Calculated properties

| Formula | Space group | System | Method | Remark | ¹⁷O A-tensor eigenvalue of smallest magnitude [MHz] | Principal component of A(¹⁷O) with the second-largest magnitude [MHz] | ¹⁷O HFC principal value Aii (greatest in magnitude) [MHz] | Core-polarization contribution to the ¹⁷O isotropic hyperfine coupling constant [MHz] |
|---|---|---|---|---|---|---|---|---|
| monoclinic ZrO2 | P21/c | Zn on Zr's site, charge -1, spin 1/2, about C1 symmetry, nucleus: O with 1 Zn at 2.00 Å and 2 Zr at 2.02 to 2.08 Å, 2.72 Å from the atom with the most spin | DFT-HSE06 | this charge is never the stable one | -3.59 | -3.65 | -21.5 | 4.91 |
| B1 magnesium monoxide | - | Ti–vacancy defect pair (Ti_{Mg}–V_{Mg}), charge +1, spin 1/2, about Cs symmetry, nucleus: O with 5 Mg at 2.01 to 2.05 Å, 3.05 Å from the atom with the most spin | DFT-HSE06 | HSE06, which gave the structure, may spread the hole too far | 2.81 | 2.81 | -17.0 | 5.40 |
| InGaZnO4 | P2/m | Mn on Ga's site, Ga and Zn ordered in rows, charge -1, spin 5/2, about Cs symmetry, nucleus: O with 1 Mn at 2.08 Å and 3 In at 2.15 to 2.18 Å, 2.08 Å from the atom with the most spin | DFT-HSE06 | - | -7.14 | -7.23 | -9.56 | 0.71 |
| monoclinic hafnium(IV) oxide | P21/c | N–Ta defect pair (N_{O}–Ta_{Hf}), charge -1, spin 1/2, on the O site with 4 Hf at a mean 2.20 Å, about C1 symmetry, nucleus: O with 3 Hf at 2.14 to 2.22 Å and 1 Ta at 2.18 Å, 2.18 Å from the atom with the most spin | DFT-HSE06 | - | 4.51 | 7.37 | -9.83 | 2.33 |
| monoclinic gallium sesquioxide | - | Li–vacancy defect pair (Li_{Ga}–V_{O}), charge -1, spin 1/2, on the O site with 3 Ga at a mean 1.91 Å and the Ga site with 6 O at a mean 2.00 Å, about C1 symmetry, nucleus: O with 4 Ga at 1.90 to 2.06 Å, 1.9 Å from the atom with the most spin | DFT-HSE06 | this charge is never the stable one | -31.8 | -32.1 | -56.2 | 6.04 |
| hafnon (hafnium(IV) silicate) | - | Si–H defect pair (Si_{Hf}–H_{i}), charge +2, spin 1/2, about C1 symmetry, nucleus: O with 1 Si at 1.58 Å, 1 H at 1.81 Å and 1 Hf at 2.10 Å, 2.55 Å from the atom with the most spin | DFT-HSE06 | - | 1.81 | 1.96 | -33.3 | 9.70 |
| HfZrO4 | Pc | Y on Hf's site, polar orthorhombic phase, Hf and Zr in alternate (001) planes, charge +1, spin 1, about C1 symmetry, nucleus: O with 2 Zr at 2.11 to 2.16 Å, 1 O at 2.29 Å and 1 Y at 2.35 Å, 4.38 Å from the atom with the most spin | DFT-HSE06 | a lower, rearranged state exists; the defect's images may have set the spin's place | 14.6 | 15.4 | -114 | 37.0 |
| sapphire (aluminum(III) oxide) | - | interstitial W (W_{i}), charge +2, spin 1, about S6 symmetry, nucleus: O with 4 Al at 1.89 to 2.17 Å and 1 W at 2.08 Å, 2.08 Å from the atom with the most spin, mean of 6 alike | DFT-HSE06 | - | 0.04 | -4.68 | 5.73 | 2.46 |
| bixbyite yttrium sesquioxide | - | Zr–Zr defect pair (Zr_{Y}–Zr_{Y}), charge -1, spin 1/2, on the Y site with 6 O at a mean 2.28 Å and the Y site with 6 O at a mean 2.28 Å, about C1 symmetry, nucleus: O with 4 Y at 2.23 to 2.31 Å, 4.07 Å from the atom with the most spin | DFT-HSE06 | - | -6.28 | -6.32 | -12.4 | 1.34 |
| wurtzite zinc monoxide | P63mc | Li–S defect pair (Li_{Zn}–S_{O}), charge 0, spin 1/2, about Cs symmetry, nucleus: O with 4 Zn at 1.95 to 1.99 Å, 3.29 Å from the atom with the most spin, mean of 2 alike | DFT-HSE06 | this charge is never the stable one | 1.39 | 1.51 | -11.0 | 3.44 |
| rutile titanium(IV) oxide | P42/mnm | Co dopant on a Ti site (Co_{Ti}), charge +2, spin 3/2, about Cs symmetry, nucleus: O with 1 Co at 1.81 Å and 2 Ti at 2.22 to 2.24 Å, 2.57 Å from the atom with the most spin | DFT-HSE06 | a lower, rearranged state exists | 15.8 | 22.0 | -101 | 36.4 |
| rutile germanium(IV) oxide | - | Ga–vacancy defect pair (Ga_{Ge}–V_{O}), charge 0, spin 1/2, about Cs symmetry, nucleus: O with 3 Ge at 1.86 to 1.91 Å, 1.91 Å from the atom with the most spin | DFT-HSE06 | this charge is never the stable one | -44.8 | -44.9 | -68.5 | 5.54 |
| rutile tin(IV) oxide | - | Au dopant on a Sn site (Au_{Sn}), charge -1, spin 1, about D2h symmetry, nucleus: O with 2 Sn at 2.02 Å and 1 Au at 2.13 Å, 2.13 Å from the atom with the most spin, mean of 2 alike | DFT-HSE06 | the ground state is unsure | -49.1 | -49.6 | -80.8 | 7.88 |
| hexagonal lanthanum sesquioxide | - | Sr–Y defect pair (Sr_{La}–Y_{La}), charge 0, spin 1/2, about C1 symmetry, nucleus: O with 1 Y at 2.42 Å, 1 O at 2.49 Å, 3 La at 2.66 to 2.93 Å and 1 Sr at 2.72 Å, with the most spin | DFT-HSE06 | a lower, rearranged state exists | 41.0 | 42.0 | -228 | 78.5 |
| bixbyite In2O3 | Ia-3 | Hg on In's site, charge 0, spin 1/2, on the In site with 6 O at a mean 2.19 Å, about C2 symmetry, nucleus: O with 1 Hg at 2.13 Å and 3 In at 2.19 to 2.23 Å, with the most spin, mean of 2 alike | DFT-HSE06 | - | -8.61 | -8.95 | -116 | 31.0 |
| C | Fd-3m | B on C's site next to O on C's site, charge 0, spin 1/2, about Cs symmetry, nucleus: O with 2 C at 1.48 Å and 1 B at 1.58 Å, part of the defect, 2.1 Å from the atom with the most spin | DFT-HSE06 | - | -152 | -152 | -192 | 8.43 |